Relaxed structures from a DFT study of these cases:
- a 2-atom Mn cluster on Si(111), with one CH3 on each top Si atom
- a 3-atom Mn cluster on Si(111), with one CH3 on each top Si atom
- a 4-atom Mn cluster on Si(111), with one CH3 on each top Si atom
- a 5-atom Mn cluster on Si(111), with one CH3 on each top Si atom
- a 6-atom Mn cluster on Si(111), with one CH3 on each top Si atom

They can include metastable forms and reference structures, such as a clean host or a free molecule. Learned potentials proposed many of the starting structures, and made any amorphous part.

A slab (C9H36Mn4Si54, net moment 20 μB), relaxed in rev-vdW-DF2 with the first 27 atoms held:
103
Lattice="11.531 0 0 -5.7655 9.9861 0 0 0 29.4" pbc="T T F"
H 1.919 1.111 2
H 5.762 1.111 2
H 9.606 1.111 2
H -0.003 4.44 2
H 3.841 4.44 2
H 7.684 4.44 2
H -1.925 7.769 2
H 1.919 7.769 2
H 5.762 7.769 2
Si 1.919 1.111 3.496
Si 5.762 1.111 3.496
Si 9.606 1.111 3.496
Si -0.003 4.44 3.496
Si 3.841 4.44 3.496
Si 7.684 4.44 3.496
Si -1.925 7.769 3.496
Si 1.919 7.769 3.496
Si 5.762 7.769 3.496
Si 3.841 0.002 4.28
Si 7.684 0.002 4.28
Si 11.528 0.002 4.28
Si 1.919 3.33 4.28
Si 5.762 3.33 4.28
Si 9.606 3.33 4.28
Si -0.003 6.659 4.28
Si 3.841 6.659 4.28
Si 7.684 6.659 4.28
Si 3.84 0.002 6.637
Si 7.684 0.001 6.636
Si 11.527 0.001 6.636
Si 1.919 3.33 6.637
Si 5.762 3.33 6.637
Si 9.606 3.33 6.636
Si -0.003 6.66 6.636
Si 3.84 6.66 6.635
Si 7.683 6.66 6.636
Si -0.003 2.22 7.427
Si 3.84 2.221 7.431
Si 7.684 2.219 7.426
Si -1.925 5.55 7.424
Si 1.92 5.55 7.427
Si 5.761 5.55 7.426
Si -3.847 8.879 7.43
Si -0.003 8.878 7.43
Si 3.84 8.878 7.431
Si -0.003 2.218 9.783
Si 3.84 2.221 9.789
Si 7.683 2.219 9.782
Si -1.926 5.551 9.779
Si 1.921 5.551 9.783
Si 5.759 5.552 9.783
Si -3.847 8.879 9.787
Si -0.003 8.879 9.788
Si 3.84 8.878 9.79
Si 1.919 1.112 10.584
Si 5.763 1.112 10.584
Si 9.606 1.113 10.581
Si -0.003 4.44 10.565
Si 3.84 4.44 10.583
Si 7.682 4.44 10.565
Si -1.925 7.769 10.58
Si 1.918 7.768 10.584
Si 5.763 7.768 10.584
C 1.916 1.114 12.5
C 5.766 1.112 12.5
C 9.605 1.119 12.498
C -0.001 4.444 12.483
C 3.842 4.442 12.499
C 7.682 4.441 12.48
C -1.928 7.763 12.496
C 1.915 7.766 12.501
C 5.764 7.767 12.5
H 2.548 0.306 12.896
H 6.398 0.303 12.893
H 10.235 0.312 12.898
H 0.899 0.97 12.893
H 4.75 0.97 12.896
H 8.587 0.979 12.89
H 2.299 2.066 12.894
H 6.152 2.064 12.894
H 9.989 2.073 12.89
H 0.632 3.635 12.878
H 4.479 3.636 12.892
H 8.318 3.634 12.873
H -1.017 4.303 12.88
H 2.827 4.294 12.894
H 6.668 4.298 12.88
H 0.384 5.398 12.871
H 4.223 5.396 12.892
H 8.071 5.391 12.875
H -1.303 6.949 12.891
H 2.543 6.955 12.895
H 6.397 6.958 12.894
H -2.948 7.624 12.885
H 0.897 7.628 12.893
H 4.748 7.622 12.895
H -1.541 8.711 12.897
H 2.303 8.716 12.897
H 6.148 8.718 12.895
Mn 8.804 3.229 15.982
Mn -0.424 4.656 15.975
Mn -2.81 5.939 15.974
Mn -1.991 4.614 18.193

A slab (C9H36Mn5Si54, net moment 25 μB), relaxed in r2SCAN+rVV10 with the first 27 atoms held:
104
Lattice="11.531 0 0 -5.7655 9.9861 0 0 0 29.4" pbc="T T F"
H 1.919 1.111 2
H 5.762 1.111 2
H 9.606 1.111 2
H -0.003 4.44 2
H 3.841 4.44 2
H 7.684 4.44 2
H -1.925 7.769 2
H 1.919 7.769 2
H 5.762 7.769 2
Si 1.919 1.111 3.496
Si 5.762 1.111 3.496
Si 9.606 1.111 3.496
Si -0.003 4.44 3.496
Si 3.841 4.44 3.496
Si 7.684 4.44 3.496
Si -1.925 7.769 3.496
Si 1.919 7.769 3.496
Si 5.762 7.769 3.496
Si 3.841 0.002 4.28
Si 7.684 0.002 4.28
Si 11.528 0.002 4.28
Si 1.919 3.33 4.28
Si 5.762 3.33 4.28
Si 9.606 3.33 4.28
Si -0.003 6.659 4.28
Si 3.841 6.659 4.28
Si 7.684 6.659 4.28
Si 3.838 0.004 6.634
Si 7.684 0.003 6.632
Si 11.523 0.003 6.632
Si 1.916 3.331 6.634
Si 5.759 3.331 6.634
Si 9.603 3.329 6.632
Si -0.005 6.66 6.633
Si 3.838 6.661 6.633
Si 7.68 6.66 6.633
Si -0.008 2.222 7.426
Si 3.835 2.224 7.43
Si 7.679 2.221 7.426
Si -1.931 5.55 7.418
Si 1.915 5.552 7.425
Si 5.756 5.552 7.426
Si -3.854 8.882 7.422
Si -0.006 8.882 7.421
Si 3.836 8.88 7.43
Si -0.009 2.222 9.78
Si 3.835 2.227 9.785
Si 7.679 2.222 9.779
Si -1.931 5.551 9.768
Si 1.916 5.554 9.779
Si 5.753 5.553 9.779
Si -3.857 8.889 9.774
Si -0.002 8.888 9.773
Si 3.836 8.885 9.786
Si -1.932 7.777 10.539
Si 1.911 1.118 10.582
Si 5.754 1.118 10.581
Si 9.598 1.119 10.584
Si -0.011 4.445 10.562
Si 3.832 4.446 10.584
Si 7.675 4.444 10.562
Si 1.911 7.773 10.576
Si 5.756 7.772 10.576
C -1.934 7.774 12.449
C 1.903 1.111 12.488
C 5.749 1.107 12.487
C 9.592 1.116 12.49
C -0.021 4.442 12.47
C 3.828 4.447 12.49
C 7.673 4.441 12.47
C 1.9 7.765 12.485
C 5.761 7.768 12.486
H -1.325 6.947 12.826
H -2.95 7.649 12.832
H -1.529 8.711 12.838
H 2.515 0.297 12.88
H 6.371 0.299 12.876
H 10.205 0.303 12.882
H 0.891 0.987 12.876
H 4.738 0.97 12.874
H 8.579 0.99 12.878
H 2.3 2.048 12.883
H 6.134 2.048 12.885
H 9.987 2.054 12.886
H 0.589 3.627 12.864
H 4.433 3.628 12.882
H 8.291 3.628 12.858
H -1.039 4.323 12.851
H 2.815 4.332 12.881
H 6.661 4.315 12.861
H 0.374 5.381 12.864
H 4.234 5.381 12.883
H 8.072 5.381 12.86
H 2.506 6.943 12.873
H 6.375 6.949 12.868
H 0.882 7.643 12.865
H 4.75 7.645 12.88
H 2.3 8.699 12.885
H 6.164 8.705 12.876
Mn -1.904 7.31 15.433
Mn -0.649 4.953 15.731
Mn 8.168 5.088 15.726
Mn 0.928 7.15 15.985
Mn 6.797 7.428 15.964

A slab (C9H36Mn5Si54, net moment 25 μB), relaxed in r2SCAN+rVV10 with the first 27 atoms held:
104
Lattice="11.531 0 0 -5.7655 9.9861 0 0 0 29.4" pbc="T T F"
H 1.919 1.111 2
H 5.762 1.111 2
H 9.606 1.111 2
H -0.003 4.44 2
H 3.841 4.44 2
H 7.684 4.44 2
H -1.925 7.769 2
H 1.919 7.769 2
H 5.762 7.769 2
Si 1.919 1.111 3.496
Si 5.762 1.111 3.496
Si 9.606 1.111 3.496
Si -0.003 4.44 3.496
Si 3.841 4.44 3.496
Si 7.684 4.44 3.496
Si -1.925 7.769 3.496
Si 1.919 7.769 3.496
Si 5.762 7.769 3.496
Si 3.841 0.002 4.28
Si 7.684 0.002 4.28
Si 11.528 0.002 4.28
Si 1.919 3.33 4.28
Si 5.762 3.33 4.28
Si 9.606 3.33 4.28
Si -0.003 6.659 4.28
Si 3.841 6.659 4.28
Si 7.684 6.659 4.28
Si 3.838 0.003 6.633
Si 7.679 0.004 6.634
Si 11.524 0.003 6.633
Si 1.917 3.333 6.633
Si 5.761 3.332 6.631
Si 9.601 3.333 6.633
Si -0.007 6.66 6.635
Si 3.837 6.659 6.633
Si 7.68 6.658 6.633
Si -0.01 2.225 7.419
Si 3.838 2.225 7.421
Si 7.678 2.224 7.428
Si -1.931 5.552 7.428
Si 1.913 5.552 7.428
Si 5.756 5.55 7.427
Si -3.852 8.879 7.42
Si -0.009 8.88 7.429
Si 3.833 8.88 7.423
Si -0.012 2.229 9.77
Si 3.843 2.231 9.773
Si 7.676 2.228 9.782
Si -1.933 5.554 9.784
Si 1.913 5.556 9.784
Si 5.756 5.551 9.781
Si -3.853 8.879 9.771
Si -0.008 8.884 9.784
Si 3.831 8.881 9.775
Si 1.913 1.119 10.539
Si 5.754 1.117 10.582
Si 9.597 1.116 10.563
Si -0.012 4.446 10.575
Si 3.83 4.446 10.581
Si 7.675 4.446 10.585
Si -1.934 7.775 10.575
Si 1.91 7.774 10.583
Si 5.752 7.773 10.563
C 1.91 1.119 12.448
C 5.75 1.115 12.488
C 9.596 1.113 12.47
C -0.021 4.432 12.485
C 3.823 4.438 12.487
C 7.668 4.447 12.491
C -1.948 7.779 12.485
C 1.906 7.769 12.489
C 5.743 7.774 12.471
H 2.522 0.3 12.833
H 0.892 0.989 12.827
H 2.307 2.06 12.836
H 6.373 0.308 12.877
H 10.231 0.31 12.856
H 4.74 0.977 12.88
H 8.587 0.967 12.862
H 6.135 2.056 12.881
H 9.976 2.058 12.862
H 0.578 3.602 12.867
H 4.44 3.627 12.877
H 8.284 3.638 12.887
H -1.037 4.321 12.868
H 2.811 4.306 12.875
H 6.656 4.318 12.878
H 0.393 5.359 12.887
H 4.213 5.376 12.884
H 8.057 5.388 12.883
H -1.335 6.969 12.884
H 2.518 6.954 12.878
H 6.357 6.961 12.866
H 0.894 7.645 12.878
H -2.966 7.654 12.864
H 4.729 7.652 12.856
H -1.556 8.722 12.872
H 2.304 8.705 12.885
H 6.139 8.716 12.86
Mn 1.518 0.902 15.444
Mn 10.381 0.856 15.73
Mn 6.049 8.536 15.735
Mn 0.004 3.303 15.985
Mn -2.769 8.464 15.961

A slab (C9H36Mn5Si54, net moment 25 μB), relaxed in r2SCAN+rVV10 with the first 27 atoms held:
104
Lattice="11.531 0 0 -5.7655 9.9861 0 0 0 29.4" pbc="T T F"
H 1.919 1.111 2
H 5.762 1.111 2
H 9.606 1.111 2
H -0.003 4.44 2
H 3.841 4.44 2
H 7.684 4.44 2
H -1.925 7.769 2
H 1.919 7.769 2
H 5.762 7.769 2
Si 1.919 1.111 3.496
Si 5.762 1.111 3.496
Si 9.606 1.111 3.496
Si -0.003 4.44 3.496
Si 3.841 4.44 3.496
Si 7.684 4.44 3.496
Si -1.925 7.769 3.496
Si 1.919 7.769 3.496
Si 5.762 7.769 3.496
Si 3.841 0.002 4.28
Si 7.684 0.002 4.28
Si 11.528 0.002 4.28
Si 1.919 3.33 4.28
Si 5.762 3.33 4.28
Si 9.606 3.33 4.28
Si -0.003 6.659 4.28
Si 3.841 6.659 4.28
Si 7.684 6.659 4.28
Si 3.838 0.004 6.632
Si 7.683 0.004 6.633
Si 11.526 0.004 6.631
Si 1.916 3.33 6.633
Si 5.759 3.33 6.634
Si 9.603 3.33 6.633
Si -0.006 6.66 6.633
Si 3.839 6.66 6.633
Si 7.681 6.66 6.633
Si -0.008 2.222 7.425
Si 3.835 2.223 7.428
Si 7.679 2.224 7.429
Si -1.931 5.551 7.423
Si 1.914 5.551 7.421
Si 5.758 5.551 7.426
Si -3.851 8.882 7.422
Si -0.007 8.882 7.421
Si 3.838 8.882 7.422
Si -0.007 2.223 9.778
Si 3.836 2.224 9.783
Si 7.68 2.225 9.784
Si -1.931 5.55 9.776
Si 1.916 5.551 9.773
Si 5.759 5.551 9.78
Si -3.85 8.887 9.775
Si -0.005 8.888 9.773
Si 3.841 8.886 9.773
Si 1.911 1.118 10.582
Si 5.755 1.117 10.583
Si 9.6 1.117 10.579
Si -0.009 4.443 10.566
Si 3.833 4.445 10.575
Si 7.677 4.445 10.583
Si -1.929 7.774 10.555
Si 1.915 7.774 10.554
Si 5.759 7.772 10.567
C 1.895 1.113 12.488
C 5.739 1.111 12.489
C 9.586 1.108 12.486
C -0.025 4.432 12.473
C 3.805 4.45 12.482
C 7.669 4.448 12.489
C -1.944 7.777 12.465
C 1.913 7.783 12.461
C 5.746 7.769 12.475
H -1.044 4.317 12.85
H 4.724 7.647 12.844
H -2.967 7.661 12.834
H 2.282 8.74 12.84
H 2.493 0.291 12.886
H 6.339 0.291 12.888
H 10.184 0.282 12.879
H 0.878 1.002 12.869
H 4.721 0.996 12.869
H 8.569 0.995 12.868
H 2.301 2.046 12.886
H 6.14 2.045 12.886
H 9.993 2.037 12.89
H 0.575 3.608 12.866
H 4.391 3.626 12.894
H 8.268 3.627 12.888
H 6.654 4.342 12.877
H 2.781 4.351 12.852
H 0.377 5.364 12.882
H 4.214 5.381 12.882
H 8.08 5.38 12.882
H -1.334 6.959 12.859
H 2.551 6.986 12.854
H 6.343 6.951 12.881
H 0.911 7.625 12.869
H -1.544 8.715 12.856
H 6.137 8.706 12.878
Mn 3.572 8.022 15.535
Mn -2.037 7.232 15.601
Mn -0.236 5.189 15.809
Mn 2.479 5.543 15.865
Mn 0.7 7.62 16.062

A slab (C9H36Mn5Si54, net moment 25 μB), relaxed in r2SCAN+rVV10 with the first 27 atoms held:
104
Lattice="11.531 0 0 -5.7655 9.9861 0 0 0 29.4" pbc="T T F"
H 1.919 1.111 2
H 5.762 1.111 2
H 9.606 1.111 2
H -0.003 4.44 2
H 3.841 4.44 2
H 7.684 4.44 2
H -1.925 7.769 2
H 1.919 7.769 2
H 5.762 7.769 2
Si 1.919 1.111 3.496
Si 5.762 1.111 3.496
Si 9.606 1.111 3.496
Si -0.003 4.44 3.496
Si 3.841 4.44 3.496
Si 7.684 4.44 3.496
Si -1.925 7.769 3.496
Si 1.919 7.769 3.496
Si 5.762 7.769 3.496
Si 3.841 0.002 4.28
Si 7.684 0.002 4.28
Si 11.528 0.002 4.28
Si 1.919 3.33 4.28
Si 5.762 3.33 4.28
Si 9.606 3.33 4.28
Si -0.003 6.659 4.28
Si 3.841 6.659 4.28
Si 7.684 6.659 4.28
Si 3.839 0.001 6.631
Si 7.682 0.003 6.633
Si 11.526 0.004 6.633
Si 1.915 3.332 6.633
Si 5.761 3.331 6.632
Si 9.604 3.332 6.633
Si -3.847 6.662 6.631
Si -0.007 6.663 6.631
Si 3.839 6.662 6.632
Si -0.008 2.224 7.428
Si 3.836 2.221 7.42
Si 7.68 2.223 7.427
Si -1.928 5.553 7.426
Si 1.912 5.555 7.42
Si 5.76 5.553 7.42
Si -3.851 8.882 7.426
Si -0.007 8.882 7.43
Si 3.836 8.882 7.427
Si -0.009 2.226 9.781
Si 3.836 2.216 9.771
Si 7.681 2.225 9.779
Si -1.927 5.557 9.778
Si 1.906 5.561 9.771
Si 5.766 5.56 9.77
Si -3.849 8.884 9.779
Si -0.007 8.885 9.784
Si 3.836 8.886 9.779
Si 3.832 4.445 10.528
Si 1.91 1.117 10.578
Si 5.758 1.12 10.581
Si 9.599 1.118 10.583
Si -0.01 4.445 10.579
Si 7.681 4.446 10.572
Si -1.932 7.775 10.581
Si 1.914 7.777 10.581
Si 5.756 7.778 10.572
C 3.83 4.45 12.447
C 1.912 1.114 12.484
C 5.749 1.127 12.487
C 9.596 1.114 12.488
C -0.005 4.445 12.484
C 7.683 4.447 12.476
C -1.941 7.77 12.487
C 1.908 7.776 12.486
C 5.752 7.768 12.477
H 4.453 3.632 12.82
H 2.814 4.332 12.831
H 4.239 5.401 12.804
H 2.532 0.304 12.872
H 6.366 0.319 12.884
H 10.213 0.303 12.878
H 0.902 0.983 12.877
H 4.739 0.999 12.878
H 8.586 0.985 12.881
H 2.304 2.053 12.878
H 6.144 2.067 12.878
H 9.99 2.054 12.88
H 0.608 3.63 12.873
H 8.297 3.635 12.87
H -1.015 4.32 12.879
H 6.675 4.322 12.879
H 0.393 5.383 12.876
H 8.078 5.386 12.867
H 6.35 6.942 12.866
H -1.335 6.95 12.878
H 2.527 6.969 12.885
H 0.897 7.646 12.877
H -2.955 7.651 12.873
H 4.74 7.658 12.873
H -1.537 8.704 12.883
H 2.3 8.716 12.879
H 6.164 8.696 12.878
Mn 4.207 4.635 15.267
Mn 6.476 5.907 16.092
Mn 6.274 3.134 16.393
Mn 4 7.173 16.41
Mn 4.734 4.919 17.931

A slab (C9H36Mn5Si54, net moment 25 μB), relaxed in r2SCAN+rVV10 with the first 27 atoms held:
104
Lattice="11.531 0 0 -5.7655 9.9861 0 0 0 29.4" pbc="T T F"
H 1.919 1.111 2
H 5.762 1.111 2
H 9.606 1.111 2
H -0.003 4.44 2
H 3.841 4.44 2
H 7.684 4.44 2
H -1.925 7.769 2
H 1.919 7.769 2
H 5.762 7.769 2
Si 1.919 1.111 3.496
Si 5.762 1.111 3.496
Si 9.606 1.111 3.496
Si -0.003 4.44 3.496
Si 3.841 4.44 3.496
Si 7.684 4.44 3.496
Si -1.925 7.769 3.496
Si 1.919 7.769 3.496
Si 5.762 7.769 3.496
Si 3.841 0.002 4.28
Si 7.684 0.002 4.28
Si 11.528 0.002 4.28
Si 1.919 3.33 4.28
Si 5.762 3.33 4.28
Si 9.606 3.33 4.28
Si -0.003 6.659 4.28
Si 3.841 6.659 4.28
Si 7.684 6.659 4.28
Si 3.838 0.006 6.631
Si 7.681 0.005 6.632
Si 11.527 0.005 6.632
Si 1.917 3.33 6.632
Si 5.759 3.331 6.633
Si 9.604 3.332 6.633
Si -0.007 6.661 6.633
Si 3.838 6.66 6.632
Si 7.682 6.661 6.633
Si -0.008 2.224 7.427
Si 3.836 2.224 7.43
Si 7.679 2.225 7.428
Si -1.93 5.552 7.428
Si 1.914 5.551 7.423
Si 5.758 5.551 7.425
Si -3.849 8.882 7.423
Si -0.009 8.883 7.423
Si 3.837 8.883 7.42
Si -0.006 2.227 9.78
Si 3.836 2.227 9.784
Si 7.679 2.228 9.78
Si 1.913 5.548 9.774
Si -1.93 5.554 9.781
Si 5.758 5.55 9.776
Si -3.846 8.888 9.775
Si -0.012 8.889 9.774
Si 3.839 8.888 9.771
Si 1.91 7.774 10.546
Si 1.911 1.118 10.582
Si 5.756 1.119 10.582
Si 9.599 1.119 10.574
Si -0.011 4.446 10.581
Si 3.833 4.448 10.58
Si 7.677 4.447 10.583
Si -1.931 7.774 10.577
Si 5.76 7.774 10.555
C 1.902 1.112 12.488
C 5.753 1.116 12.487
C 9.591 1.116 12.48
C -0.013 4.444 12.486
C 7.668 4.448 12.488
C 3.824 4.452 12.486
C -1.931 7.773 12.483
C 1.907 7.777 12.458
C 5.757 7.777 12.462
H 2.522 6.958 12.841
H 4.744 7.639 12.849
H 0.893 7.661 12.847
H 2.317 8.719 12.833
H 6.138 8.727 12.845
H 2.509 0.293 12.878
H 6.392 0.323 12.881
H 10.201 0.301 12.876
H 0.888 0.994 12.876
H 4.746 0.961 12.877
H 8.579 0.992 12.87
H 2.305 2.046 12.883
H 6.121 2.066 12.879
H 9.988 2.053 12.876
H 0.592 3.624 12.877
H 4.436 3.64 12.883
H 8.274 3.631 12.883
H -1.026 4.331 12.877
H 2.811 4.328 12.875
H 6.654 4.331 12.876
H 0.395 5.377 12.88
H 4.219 5.391 12.881
H 8.07 5.384 12.879
H -1.313 6.962 12.872
H 6.379 6.973 12.859
H -2.941 7.642 12.876
H -1.539 8.714 12.875
Mn 2.431 7.906 15.529
Mn 5.136 8.214 15.734
Mn 9.225 0.396 16.327
Mn 3.987 5.774 16.444
Mn 3.602 8.107 17.984

A slab (C9H36Mn5Si54, net moment 13 μB), relaxed in r2SCAN+rVV10 with the first 27 atoms held:
104
Lattice="11.531 0 0 -5.7655 9.9861 0 0 0 29.4" pbc="T T F"
H 1.919 1.111 2
H 5.762 1.111 2
H 9.606 1.111 2
H -0.003 4.44 2
H 3.841 4.44 2
H 7.684 4.44 2
H -1.925 7.769 2
H 1.919 7.769 2
H 5.762 7.769 2
Si 1.919 1.111 3.496
Si 5.762 1.111 3.496
Si 9.606 1.111 3.496
Si -0.003 4.44 3.496
Si 3.841 4.44 3.496
Si 7.684 4.44 3.496
Si -1.925 7.769 3.496
Si 1.919 7.769 3.496
Si 5.762 7.769 3.496
Si 3.841 0.002 4.28
Si 7.684 0.002 4.28
Si 11.528 0.002 4.28
Si 1.919 3.33 4.28
Si 5.762 3.33 4.28
Si 9.606 3.33 4.28
Si -0.003 6.659 4.28
Si 3.841 6.659 4.28
Si 7.684 6.659 4.28
Si 3.842 0.004 6.628
Si 7.689 0.004 6.626
Si 11.526 0.004 6.627
Si 1.919 3.33 6.63
Si 5.762 3.33 6.629
Si 9.606 3.327 6.627
Si -0.002 6.658 6.628
Si 3.84 6.659 6.629
Si 7.682 6.659 6.628
Si -0.003 2.222 7.416
Si 3.84 2.221 7.416
Si 7.684 2.221 7.415
Si -1.925 5.546 7.405
Si 1.919 5.549 7.416
Si 5.761 5.549 7.414
Si -3.849 8.881 7.404
Si 0.003 8.881 7.401
Si 3.842 8.878 7.415
Si 0.011 8.886 9.747
Si -0.005 2.22 9.768
Si 3.84 2.222 9.766
Si 7.684 2.22 9.766
Si -1.927 5.534 9.753
Si 1.92 5.549 9.766
Si 5.76 5.548 9.764
Si -3.861 8.887 9.751
Si 3.84 8.879 9.766
Si -1.924 7.77 10.475
Si 1.918 1.114 10.559
Si 5.76 1.112 10.558
Si 9.605 1.111 10.56
Si -0.002 4.44 10.558
Si 3.841 4.44 10.561
Si 7.679 4.439 10.557
Si 1.921 7.767 10.558
Si 5.761 7.766 10.556
C -1.89 7.797 12.396
C 1.909 1.116 12.466
C 5.76 1.105 12.464
C 9.606 1.113 12.466
C -0.014 4.45 12.467
C 3.842 4.439 12.466
C 7.681 4.436 12.461
C 1.937 7.77 12.462
C 5.784 7.769 12.459
H -1.267 6.963 12.748
H -1.462 8.756 12.716
H 0.892 1.004 12.849
H 2.563 6.963 12.846
H 6.402 6.957 12.849
H -2.911 7.692 12.79
H 2.508 0.299 12.874
H 6.359 0.281 12.858
H 10.213 0.294 12.858
H 4.748 1.002 12.863
H 8.595 0.998 12.859
H 6.176 2.034 12.857
H 10.011 2.048 12.855
H 2.315 2.051 12.857
H 0.573 3.62 12.866
H 4.436 3.611 12.857
H 8.277 3.612 12.856
H 2.828 4.338 12.858
H 6.667 4.331 12.853
H -1.032 4.36 12.853
H 0.412 5.376 12.859
H 4.261 5.367 12.859
H 8.096 5.361 12.87
H 0.937 7.634 12.88
H 4.78 7.645 12.869
H 2.331 8.711 12.851
H 6.189 8.704 12.851
Mn -1.795 7.807 14.829
Mn -3.692 6.514 16.051
Mn -1.151 5.568 16.2
Mn -3.558 9.209 16.317
Mn -1.69 7.791 17.374

A slab (C9H36Mn5Si54, net moment 13 μB), relaxed in r2SCAN+rVV10 with the first 27 atoms held:
104
Lattice="11.531 0 0 -5.7655 9.9861 0 0 0 29.4" pbc="T T F"
H 1.919 1.111 2
H 5.762 1.111 2
H 9.606 1.111 2
H -0.003 4.44 2
H 3.841 4.44 2
H 7.684 4.44 2
H -1.925 7.769 2
H 1.919 7.769 2
H 5.762 7.769 2
Si 1.919 1.111 3.496
Si 5.762 1.111 3.496
Si 9.606 1.111 3.496
Si -0.003 4.44 3.496
Si 3.841 4.44 3.496
Si 7.684 4.44 3.496
Si -1.925 7.769 3.496
Si 1.919 7.769 3.496
Si 5.762 7.769 3.496
Si 3.841 0.002 4.28
Si 7.684 0.002 4.28
Si 11.528 0.002 4.28
Si 1.919 3.33 4.28
Si 5.762 3.33 4.28
Si 9.606 3.33 4.28
Si -0.003 6.659 4.28
Si 3.841 6.659 4.28
Si 7.684 6.659 4.28
Si 3.842 0 6.629
Si 7.684 0.002 6.629
Si 11.527 0.002 6.629
Si 1.919 3.333 6.628
Si 5.764 3.33 6.624
Si 9.604 3.333 6.627
Si -0.003 6.659 6.629
Si 3.84 6.659 6.629
Si 7.684 6.657 6.628
Si -0.005 2.224 7.407
Si 3.844 2.222 7.404
Si 7.684 2.222 7.411
Si 5.761 5.547 7.411
Si -1.925 5.551 7.416
Si 1.918 5.55 7.416
Si -3.848 8.876 7.409
Si -0.002 8.878 7.415
Si 3.84 8.877 7.413
Si -0.011 2.231 9.754
Si 3.855 2.227 9.751
Si 7.682 2.224 9.76
Si 5.763 5.542 9.76
Si -1.925 5.55 9.767
Si 1.917 5.551 9.767
Si -3.844 8.869 9.758
Si -0.001 8.877 9.766
Si 3.837 8.878 9.762
Si 1.923 1.117 10.496
Si 9.604 1.113 10.543
Si 5.759 7.762 10.539
Si 5.766 1.109 10.557
Si -0.003 4.444 10.562
Si 3.838 4.441 10.557
Si 7.686 4.441 10.559
Si -1.922 7.769 10.56
Si 1.919 7.769 10.562
C 1.93 1.118 12.418
C 9.605 1.123 12.449
C 5.77 1.113 12.463
C -0.013 4.448 12.467
C 3.832 4.422 12.463
C 7.682 4.443 12.464
C 5.752 7.731 12.452
C -1.928 7.778 12.465
C 1.925 7.769 12.467
H 2.551 0.288 12.775
H 10.214 0.306 12.849
H 0.895 0.979 12.763
H 8.594 1.009 12.845
H 2.324 2.066 12.799
H 10.015 2.059 12.837
H 6.372 6.912 12.823
H 4.737 7.6 12.832
H 6.375 0.293 12.854
H 4.761 0.999 12.865
H 6.179 2.046 12.853
H 0.568 3.621 12.881
H 4.439 3.602 12.852
H 8.287 3.625 12.861
H 2.818 4.303 12.852
H 6.67 4.329 12.856
H -1.029 4.359 12.856
H 0.411 5.377 12.855
H 4.233 5.353 12.867
H 8.09 5.376 12.856
H 2.517 6.94 12.858
H -1.334 6.955 12.867
H -2.94 7.679 12.862
H 0.913 7.669 12.863
H -1.51 8.708 12.858
H 2.347 8.695 12.861
H 6.138 8.676 12.853
Mn 1.584 0.824 14.916
Mn 6.184 8.45 15.454
Mn 10.617 0.779 15.658
Mn 0.751 2.603 16.788
Mn 1.089 0.11 17.314

A slab (C9H36Mn5Si54, net moment 23 μB), relaxed in r2SCAN+rVV10 with the first 27 atoms held:
104
Lattice="11.531 0 0 -5.7655 9.9861 0 0 0 29.4" pbc="T T F"
H 1.919 1.111 2
H 5.762 1.111 2
H 9.606 1.111 2
H -0.003 4.44 2
H 3.841 4.44 2
H 7.684 4.44 2
H -1.925 7.769 2
H 1.919 7.769 2
H 5.762 7.769 2
Si 1.919 1.111 3.496
Si 5.762 1.111 3.496
Si 9.606 1.111 3.496
Si -0.003 4.44 3.496
Si 3.841 4.44 3.496
Si 7.684 4.44 3.496
Si -1.925 7.769 3.496
Si 1.919 7.769 3.496
Si 5.762 7.769 3.496
Si 3.841 0.002 4.28
Si 7.684 0.002 4.28
Si 11.528 0.002 4.28
Si 1.919 3.33 4.28
Si 5.762 3.33 4.28
Si 9.606 3.33 4.28
Si -0.003 6.659 4.28
Si 3.841 6.659 4.28
Si 7.684 6.659 4.28
Si 3.843 0.005 6.626
Si 7.68 0.004 6.624
Si 11.527 0.004 6.626
Si 1.919 3.33 6.628
Si 5.763 3.327 6.626
Si 9.606 3.33 6.627
Si -3.844 6.659 6.627
Si -0.003 6.659 6.628
Si 3.839 6.657 6.627
Si -0.003 2.222 7.415
Si 3.841 2.223 7.416
Si 7.686 2.221 7.417
Si -1.924 5.548 7.414
Si 1.918 5.549 7.415
Si 5.764 5.546 7.404
Si -3.844 8.881 7.404
Si -0.003 8.878 7.414
Si 3.837 8.88 7.401
Si 5.765 5.533 9.75
Si -3.833 8.889 9.749
Si 3.823 8.889 9.745
Si -0.001 2.224 9.764
Si 3.843 2.222 9.765
Si 7.684 2.222 9.766
Si -1.922 5.549 9.761
Si 1.919 5.549 9.763
Si -0.004 8.882 9.761
Si 5.759 7.77 10.467
Si 1.92 1.116 10.559
Si 5.764 1.113 10.56
Si 9.609 1.115 10.556
Si -0.002 4.441 10.559
Si 3.841 4.441 10.559
Si 7.691 4.44 10.56
Si -1.922 7.766 10.551
Si 1.915 7.767 10.553
C 5.757 7.771 12.394
C 1.932 1.127 12.463
C 5.763 1.113 12.464
C 9.617 1.093 12.462
C -0.002 4.443 12.464
C 7.697 4.424 12.463
C 3.85 4.459 12.465
C -1.932 7.773 12.455
C 1.91 7.774 12.459
H 5.123 6.947 12.747
H 6.793 7.628 12.734
H 5.367 8.738 12.738
H 1.524 2.063 12.848
H 7.076 3.614 12.85
H 8.709 4.279 12.846
H -2.351 8.702 12.848
H 1.507 8.711 12.848
H 1.336 0.315 12.884
H 5.151 0.3 12.858
H 9.015 0.27 12.852
H 2.945 1.021 12.852
H 6.774 0.993 12.857
H 10.63 0.985 12.856
H 9.207 2.02 12.867
H 5.363 2.05 12.855
H -0.593 3.614 12.858
H 3.261 3.634 12.869
H 1.011 4.347 12.857
H 4.863 4.369 12.863
H -0.426 5.369 12.856
H 3.421 5.386 12.852
H 7.323 5.356 12.892
H -2.527 6.95 12.857
H 1.297 6.96 12.85
H -0.921 7.671 12.853
H 2.916 7.653 12.865
Mn 5.883 7.808 14.799
Mn -3.482 7.929 16.182
Mn 6.174 6.185 16.864
Mn 5.838 9.017 17.143
Mn -4.038 7.615 18.742
